DFT results

crystal  space group  case  theory  remark  enthalpy of formation [eV per atom]
orthorhombic CSe₂ (carbon diselenide)  No. 62  -  HSE06+D3(BJ)  doubtful: it includes the strain energy of another functional's geometry  0.79
tetragonal Rb₄HfTe₄  No. 121  -  PBEsol  -  -0.89
LiScO2  R-3m  -  r2SCAN  -  -3.08
tetragonal Ca₄Hf₃O₁₀  No. 139  -  LDA  doubtful: it includes the strain energy of another functional's geometry  -3.66
monoclinic TlAuCdS₂  No. 13  -  r2SCAN  -  -0.48
Cs2AgAuS2  P-6m2  P-6m2 order with 50% unlike pairs  PET-MAD-S 1.6 (machine-learned potential)  -  -0.77
trigonal CsScMnBr₆  No. 149  -  HSE06  -  -1.82
monoclinic MgCr₂Cl₆  No. 12  -  r2SCAN  doubtful: it includes the strain energy of another functional's geometry  -1.63